DFT results

According to r2SCAN+rVV10, a surface O atom (bonded to H and Si, and to W of the adsorbate; donating an H bond to O; level with the adsorbate-free surface's top heavy atom) beside intact adsorbed WOF4 on SiO2(101) (α-cristobalite, single SiOH: 4.9 nm⁻²) (adsorbed at a surface density of 0.61 × 10¹⁴ per cm²) has a d_O-H of 0.98 angstrom, a d_O-Si of 1.66 angstrom, an interatomic distance of the O-W bond (substrate to adsorbate) of 2.34 angstrom and a H···O hydrogen-bond length (as donor) of 2.16 angstrom.

According to r2SCAN+rVV10, an O atom (bonded to H, and to 3 Cu of the surface) of intact adsorbed OH on bare Cu(111) (coverage 1.14 per nm²) has a d_O-H of 0.96 angstrom, a shortest adsorbate–surface O–Cu distance of 2.00 angstrom, a length of the longest bond from oxygen to surface copper of 2.01 angstrom and a height z (z = 0 at the top heavy atom of the adsorbate-free surface) of 1.3 angstrom.